First-principles data

Compound	Space group	Case	Method	Remark	Surface energy σ [J m⁻²]
Mg3S2Se	Immm	(100) surface, 9.3 Å film	HSE06	-	0.93
tetragonal ordered Zr0.75Ti0.25N (100) surface	I4/mmm, No. 139	4.5 Å film	PET-OMat-S (machine-learned potential)	-	1.17
monoclinic In2GaAl2As5 (100) surface	C2, No. 5	9.2 Å film	SevenNet-0 (machine-learned potential)	-	0.64
TiRuAgAl	I-4m2	(100) surface, 3.7 Å film	r2SCAN+rVV10	-	1.75
tetragonal Nb2CrRu (110) surface	P4/mmm, No. 123	4.4 Å film	mBEEF	doubtful: it includes the strain energy of another functional's geometry	2.42
Pd2CuIn	I4/mmm	(100) surface, 8.1 Å film	vdW-DF3-opt1	doubtful: it includes the strain energy of another functional's geometry	1.60
orthorhombic Na2PtTe2 (100) surface	Cmc2_1, No. 36	7.8 Å film	PBEsol	-	0.56
tetragonal Ba3Cu2O6 (101) surface	I4/mmm, No. 139	3.8 Å film	PBEsol	-	0.74
CdZnSSe	Pmn21	(100) surface, 8.1 Å film	r2SCAN+D4	-	0.48
monoclinic Y4N2STe2 (010) surface	C2/m, No. 12	7.9 Å film	PBEsol	-	1.03
monoclinic Bi3Te2Se2 (110) surface	C2/m, No. 12	8.3 Å film	r2SCAN+D4	doubtful: it includes the strain energy of another functional's geometry	0.34
YSc4	I4/mmm	(110) surface, 4.7 Å film	HSE06	doubtful: it includes the strain energy of another functional's geometry	1.00
monoclinic Ga4Al2AsSb5 (100) surface	C2, No. 5	6.4 Å film	LDA	doubtful: it includes the strain energy of another functional's geometry	0.75
tetragonal ZrMo4 (100) surface	I4/m, No. 87	14.3 Å film	MACE-MPA-0 (machine-learned potential)	-	2.47
Al3PAs2	Cmc21	(010) surface, 10.3 Å film	TPSS	doubtful: it includes the strain energy of another functional's geometry	0.70
Y4AgZn	P4/mmm	(110) surface, 10.0 Å film	r2SCAN+D3(BJ)-ATM	-	1.11
Ti5Ru4Al	P4/mmm	(101) surface, 12.0 Å film	vdW-DF3-opt2	doubtful: it includes the strain energy of another functional's geometry	2.87
UCoAl	P-62m	(10-10) surface, 11.2 Å film	PBEsol	-	2.06
tetragonal Au6AgIn2 (100) surface	P4_2/mnm, No. 136	8.9 Å film	vdW-DF-cx	doubtful: it includes the strain energy of another functional's geometry	1.41
tetragonal WIr2Al (110) surface	P4/mmm, No. 123	4.0 Å film	HSE06	doubtful: it includes the strain energy of another functional's geometry	3.11
tetragonal Ta2RuPt (100) surface	I4/mmm, No. 139	4.0 Å film	HSE06	doubtful: it includes the strain energy of another functional's geometry	2.86
tetragonal Ta3W2Mo (110) surface	P4/mmm, No. 123	9.1 Å film	PBEsol	-	3.07
trigonal HgBiAs (11-20) surface	P3m1, No. 156	4.1 Å film	LDA	doubtful: it includes the strain energy of another functional's geometry	0.34
trigonal MgPbSnS3 (11-20) surface	P3m1, No. 156	7.9 Å film	PBEsol	-	0.35